According to PBEsol+DMFT, trigonal Sc3TiSn2N2 (P3m1) (+0.8% biaxial strain in the (0001) plane) has a max. long-lived d moment (PM state) of 0.170 μ_B, a largest instantaneous d-shell magnetic moment of 1.576 μ_B and a quasiparticle mass renormalisation of 1.103.

At the PBEsol+DMFT level, NbSeS (P-3m1) (P-3m1 order with 25% unlike pairs) shows a max. long-lived d moment (PM state) of 0.166 μ_B, a largest instantaneous d-shell magnetic moment of 1.692 μ_B and a quasiparticle mass renormalisation of 1.126.

According to PBEsol+DMFT, monoclinic nickel digermanide (NiGe2) (C2/m) (-1.5% uniaxial strain along [100]) has a max. long-lived d moment (PM state) of 0.025 μ_B, a largest instantaneous d-shell magnetic moment of 0.995 μ_B and a quasiparticle mass renormalisation of 1.114.

At the PBEsol+DMFT level, rhombohedral Ti2Ta5 (R-3m) (+1% uniaxial strain along [11-20]) shows a max. long-lived d moment (PM state) of 0.270 μ_B, a largest instantaneous d-shell magnetic moment of 1.627 μ_B and a quasiparticle mass renormalisation of 1.097.

According to PBEsol+DMFT, Co2WSi3 (P-4m2) has a max. long-lived d moment (PM state) of 0.024 μ_B and a largest instantaneous d-shell magnetic moment of 1.352 μ_B.

At the PBEsol+DMFT level, orthorhombic Pt3PdNi4 (Pmm2) shows a max. long-lived d moment (PM state) of 0.404 μ_B, a largest instantaneous d-shell magnetic moment of 1.059 μ_B and a quasiparticle mass renormalisation of 1.899.

According to PBEsol+DMFT, rhombohedral Sc4RhCo2Hg (R-3m) (+2.4% biaxial strain in the (0001) plane, other dimensions held) has a max. long-lived d moment (PM state) of 0.479 μ_B, a largest instantaneous d-shell magnetic moment of 1.499 μ_B and a quasiparticle mass renormalisation of 1.551.

According to PBEsol+DMFT, orthorhombic Zr3NiO (Cmcm) (+0.75% biaxial strain in the (010) plane) has a max. long-lived d moment (PM state) of 0.050 μ_B, a largest instantaneous d-shell magnetic moment of 1.059 μ_B and a quasiparticle mass renormalisation of 1.056.

According to PBEsol+DMFT, cubic manganese(II) hydride (MnH2) (Fm-3m) has a max. long-lived d moment (PM state) of 1.962 μ_B and a largest instantaneous d-shell magnetic moment of 2.607 μ_B.

According to PBEsol+DMFT, monoclinic NaSr2Fe2N3 (C2/c) has a max. long-lived d moment (PM state) of 2.495 μ_B and a largest instantaneous d-shell magnetic moment of 2.786 μ_B.

At the PBEsol+DMFT level, orthorhombic NiPSiO (Pmc2_1) shows a max. long-lived d moment (PM state) of 0.302 μ_B, a largest instantaneous d-shell magnetic moment of 0.981 μ_B and a quasiparticle mass renormalisation of 1.946.

At the PBEsol+DMFT level, orthorhombic MnVCo3Ni3 (Amm2) shows a max. long-lived d moment (PM state) of 3.076 μ_B and a largest instantaneous d-shell magnetic moment of 3.354 μ_B.